Calculated properties

aqueous conversion of [Cu(C2H4N4)(OH)(H2O)3]⁺ (square pyramidal, doublet, ligand bound by 1 ring N, protonated at ring N) to [Cu(C2H3N4)(H2O)4]⁺ (square pyramidal, doublet, ligand bound by 1 ring N), balanced by liquid water; ligand, in any protonation state: 3-amino-1,2,4-triazole | r2SCAN-D4/SMD//B3LYP-D4 with no outer waters (remark: not checked against measurements) | change in standard Gibbs free energy at 25 °C: 12.9 kJ/mol
180° polarization domain wall on (31-40) in wurtzite-structure SiC, IDB* structure, kink-kink separation 3.5 cells, kink-mediated wall motion using the existing kinks, ε_biax = +4% (⊥ polar axis) | r2SCAN+rVV10 (remark: not checked against measurements; small changes of the gap are unreliable) | calculated band gap Eg (of a single domain, on the supercell's k-mesh): 2.57 eV | calculated band gap Eg (with the walls, on the supercell's k-mesh): 2.48 eV | upward shift of the valence band top from its single-domain position: 0.09 eV | conduction band offset relative to a single domain: 0.00 eV
(Y,Si):HfO2, tetragonal P42/nmc, 6.25% Y plus 3.12% Si cation-site substitution with compensating vacancies on 1.56% of O sites, unstressed, disorder represented by a single Hf29Y2SiO63 quasirandom cell | r2SCAN+rVV10 | density: 10.051 g/cm^3 | effective polar phonon frequency: 212 1/cm
InGaZnO4 with an amorphous structure, O vacancy (charge +1; the missing O was bonded to 1 In, 2 Ga and 1 Zn; nearest metals Ga at 2.0 Å, In at 2.4 Å, Ga at 2.5 Å, Ga at 2.8 Å and Zn at 2.9 Å) | LAK on r2SCAN geometries (remark: not checked against measurements; a learned potential made the glass; it may ionize in a larger cell; this form is never the stable one in HSE06) | root-mean-square width of the entire electron spin resonance spectrum arising from indium, gallium and hydrogen hyperfine interactions: 99.4 mT | rms EPR linewidth ΔB_rms (whole pattern, In, Ga and H hyperfine structure, top-contributing nucleus left out): 22.5 mT | spin participation number divided by the number of atoms in the cell (N ≈ 170): 0.037
bare α-Al2O3 (0001) substrate, surface O atom (bonded to 2 Al, and to W of the adsorbate; 0.6 Å above the adsorbate-free surface's top heavy atom) beside intact adsorbed WF6, 0.73 nm⁻² coverage | HSE06 ΔSCF on r2SCAN+rVV10 geometries (remark: its lab check passed, but had no case like this; partly dissociated, with a bond stretched by over 18%; at best metastable, as a reacted form is lower; a bond of the surface opens; less sure, as electrons probably drifted into a level that the hole pulls down) | O 1s core ionization energy (relative to the vacuum level of the surface with no adsorbate, calibrated using one experimental peak): 537.25 eV | O 1s relative binding energy (substrate line set to zero): 2.02 eV
α-cristobalite SiO2(101) with 4.9 single silanols per nm², Cl atom (in Cl3HfOZn; bonded to Hf; one of 3 alike) of the adsorbed product of the step Zn-O-H* + HfCl4 → Zn-O-HfCl3* + HCl (earlier: ZnMe2 binds at O-H and loses Me as CH4, then H2O replaces the grafted group's Me with OH, releasing CH4), coverage 0.61 per nm² | HSE06 ΔSCF on r2SCAN+rVV10 geometries (remark: not checked against measurements; the product may have lower forms) | ΔEB(Cl 2p3/2) relative to Hf-bonded Cl in HfCl4 gas: -1.06 eV
amorphous phase of In-Ga-Zn-O with 5:1:6 cation stoichiometry, O atom (bonded to 4 Zn; 3.29 Å from the defect) at an O vacancy holding one H (charge +1; as H on metal; the missing O was bonded to 1 In, 1 Ga and 1 Zn; nearest metals Ga at 1.8 Å, Zn at 2.0 Å, In at 2.5 Å, Zn at 3.3 Å and In at 3.8 Å) | HSE06 on r2SCAN geometries (remark: such values missed their lab check; a learned potential made the glass) | NQCC C_Q for ¹⁷O: 2.45 MHz
m-HfO2, Ta interstitial, N↑ − N↓ equivalent to 1 μB at q = +2 and 0 μB at q = +1 | DFT-r2SCAN (remark: such values missed their lab check) | emission FWHM at 0 K for electron capture in charge state +2: 0.42 eV
Σ73 (981)[-111] symmetric tilt grain boundary in fcc Ir | r2SCAN + Landauer transport (remark: this method missed its lab check; a lower structure may exist; may not be converged) | specific resistance (resistance × area): 0.385 fΩ m² | electron reflection coefficient R (mean): 43.6 % | ballistic Landauer conductance per unit area: 1.135 ×10¹⁵ S/m²
gaseous As(OEt)⁺, doublet, cation of: ethoxoarsenic | ωB97X-D3(BJ) | E_ZPE: 1.918 eV
bare ruthenium(0001), reaction Hf(OtBu)4 → Hf(OtBu)3* + OtBu* (Hf(OtBu)4 = tetrakis(tert-butoxo)hafnium) at a full inhibitor layer of acetic acid (bound by AcOH → C2H3O2* + ½ H2; 7.6 per nm²), less one molecule per cell,, in-plane cell area 1.57 nm² | rev-vdW-DF2//r2SCAN+rVV10 (remark: not checked against measurements; from a constrained structure, not a true saddle) | ΔE‡ relative to the separated reactants: 3.39 eV | energy barrier with respect to the adsorbed state: 4.00 eV | change in transition-state energy on inhibition, inhibited minus uninhibited, most favourable site on each surface: 5.05 eV
a-Al2O3-coated a-InGaZnO4, Ga atom (bonded to 4 O at 1.88 to 2.13 Å and 1 N at 1.95 Å; bonded to the added N; 1.1 Å into the amorphous InGaZnO4 from the interface) at an O vacancy with added N (charge 0; spin moment 1 μB; 0.6 Å into the amorphous InGaZnO4 from the interface) in a stack | HSE06 ΔSCF (remark: atoms' shifts narrowly missed their lab check; one small model of the interface; the mean of any spin-split line) | Ga 2p core-electron binding energy shift (ΔCEBE), zeroed at the interior average of the amorphous InGaZnO4 film without the defect: 0.01 eV